GGA-PBEsol run on (001) Co2Pt2Ni3 surface in I4/mmm, no. 139, film thickness 12.2 Å finished: surface energy = 1.90 J/m2
DFT-LDA run on (110) MgTaRuIr surface in F-43m, no. 216, film thickness 15.4 Å (remark: doubtful: it includes the strain energy of another functional's geometry) finished: surface energy = 2.95 J/m2
GGA-PBEsol run on Sc3Ru2IrAl3 in P-62m, (10-10) surface, 5.9 Å film finished: surface energy = 1.82 J/m2
r²SCAN run on (0001) FeRh4Si2 surface in R-3m, no. 166, film thickness 19.9 Å (remark: doubtful: it includes the strain energy of another functional's geometry) finished: surface energy = 1.85 J/m2
MS-B86bl run on (100) CaRhNiSi2 surface in I-4m2, no. 119, film thickness 7.9 Å (remark: doubtful: it includes the strain energy of another functional's geometry) finished: surface energy = 1.49 J/m2
r²SCAN run on InGa4As4Sb in Cm, (010) surface, 6.2 Å film finished: surface energy = 0.66 J/m2
HSE run on (010) InGaS2Se surface in Cm, no. 8, film thickness 7.6 Å finished: surface energy = 0.24 J/m2
r²SCAN+D3(BJ) run on In5NP3As in Cm, (010) surface, 4.0 Å film finished: surface energy = 0.67 J/m2
HSEsol run on (100) Pd7CuAs2 surface in I4/mmm, no. 139, film thickness 7.9 Å (remark: doubtful: it includes the strain energy of another functional's geometry) finished: surface energy = 1.27 J/m2
GGA-PBEsol run on B5P2AsSb2 in C2, (100) surface, 15.3 Å film finished: surface energy = 1.87 J/m2
vdW-DF3-opt1 run on (110) double perovskite NaBa2O6I surface, film thickness 11.7 Å (remark: doubtful: it includes the strain energy of another functional's geometry) finished: surface energy = 0.95 J/m2
HSE run on RhSn4 in I41/acd, (001) surface, 11.6 Å film (remark: doubtful: it includes the strain energy of another functional's geometry) finished: surface energy = 0.60 J/m2